DFT results

Crystal & System & Theory & Remark & ⁶⁷Zn quadrupole coupling C_Q (eQV_zz/h) [MHz] \\
\hline
low-density amorphous InGaZnO4 (5.24 g/cm³) & Zn atom (bonded to 4 O; 3.54 Å from the defect) at an O vacancy (charge +2; the missing O was bonded to 2 In and 1 Zn; nearest metals In at 2.0 Å, In at 2.1 Å, Zn at 2.3 Å, Ga at 3.1 Å and Zn at 3.2 Å) & LAK on r²SCAN geometries & such values missed their lab check; a learned potential made the glass; includes a lasting rearrangement of the glass & 21.0 \\